Computed values

| Formula | Case | Method | Remark | Result |
|---|---|---|---|---|
| gas-phase reaction Ga(GeH3)Cl2 → GaCl2 + GeH3 | - | CCSD(T)//PBE0-D3(BJ) | not checked against measurements | bond dissociation enthalpy, ΔH_298 283.6 kJ/mol |
| gas-phase reaction TiCl3(NEt2) → TiCl3 + NEt2 | - | CCSD(T)//PBE0-D3(BJ) | not checked against measurements | bond dissociation enthalpy, ΔH_298 323.6 kJ/mol |
| gas-phase reaction GaMe2(SiMe3) → GaMe2 + SiMe3 | - | ωB97M-V//PBE0-D3(BJ) | not checked against measurements | bond dissociation enthalpy, ΔH_298 287.1 kJ/mol; Gibbs energy change on reaction at 298 K and 1 bar 242 kJ/mol; Gibbs energy change on reaction at 500 K and 1 bar 210 kJ/mol; Gibbs energy change on reaction at 700 K and 1 bar 178 kJ/mol |
| gas-phase reaction AsEt3 → AsEt2 + Et | - | PBE0-D3(BJ) | - | bond dissociation enthalpy, ΔH_298 252.0 kJ/mol; entropy change of the reaction at 298 K and 1 bar 196 J/(mol K) |
| gas-phase reaction HfH(NMe2)3 → Hf(NMe2)3 + H | - | PBE0-D3(BJ) | not checked against measurements | bond dissociation enthalpy, ΔH_298 332.0 kJ/mol; entropy change of the reaction at 298 K and 1 bar 117 J/(mol K) |
| gas-phase reaction Cu(Me-amd)2 → Cu(Me-amd) + Me-amd | Me-amd: N,N'-dimethylacetamidinato | r²SCAN-D4//PBE0-D3(BJ) | not checked against measurements | bond dissociation enthalpy, ΔH_298 292.4 kJ/mol |
| gas-phase reaction Fe(CO)4(PEt3) → Fe(CO)3(PEt3) + CO | - | r²SCAN-D4//PBE0-D3(BJ) | this method missed its lab check; the functionals disagree widely; a ground state's spin is unsure | bond dissociation enthalpy, ΔH_298 212.1 kJ/mol |
| gas-phase reaction Hf(NHEt)(NMe2)3 → Hf(NMe2)3 + NHEt | - | ωB97M(2)//PBE0-D3(BJ) | not checked against measurements | bond dissociation enthalpy, ΔH_298 420.0 kJ/mol |
| the gas-phase reaction Hf(OMe)3(SMe) → Hf(OMe)3 + SMe | - | PBE0-D3(BJ) | not checked against measurements | bond dissociation enthalpy, ΔH_298 359.2 kJ/mol; entropy change of the reaction at 298 K and 1 bar 187 J/(mol K) |
| gas-phase reaction ReBr5 → ReBr4 + Br | - | ωB97M-V//PBE0-D3(BJ) | a ground state's spin is unsure | bond dissociation enthalpy, ΔH_298 173.3 kJ/mol; Gibbs energy change on reaction at 298 K and 1 bar 129 kJ/mol; Gibbs energy change on reaction at 500 K and 1 bar 100 kJ/mol; Gibbs energy change on reaction at 700 K and 1 bar 71 kJ/mol |
| the gas-phase reaction Ir(hfac)(cod) → Ir(hfac) + cod | cod: 1,5-cyclooctadiene, hfac: hexafluoroacetylacetonato | ωB97M(2)//PBE0-D3(BJ) | not checked against measurements | bond dissociation enthalpy, ΔH_298 517.4 kJ/mol |
| gas-phase reaction CI3 → CI2 + I | - | PBE0-D3(BJ) | - | bond dissociation enthalpy, ΔH_298 201.0 kJ/mol; entropy change of the reaction at 298 K and 1 bar 128 J/(mol K) |